Calculated properties

DFT-PBE gives hexagonal S1 Te1 W1 in P-6m2, no. 187 (remark: doubtful: the gap is so narrow that the bands may be crossed or inverted) a computed band gap of 0.08 eV.

DFT-PBE predicts that tetragonal Co1 Mo1 Ru2 in P4/mmm, no. 123 (remark: without LO-TO splitting) has a highest zone-center phonon of 193 cm-1.